{"compound": "trigonal HfTi2CN2", "space_group": "P3m1, trigonal", "system": "+3% uniaxial strain along [0001]", "method": "PBE", "density of states within about 0.4 eV of the Fermi level [states/eV per atom]": 0.352, "energy relative to the unstrained cell [meV/atom]": 11.57, "uniaxial stress, positive in tension [GPa]": 11.56}
{"compound": "tetragonal Ga2MgGeN4", "space_group": "I-4, tetragonal", "system": "+1.5% biaxial strain in the (001) plane, other dimensions held", "method": "PBEsol", "computed band gap [eV]": 1.74}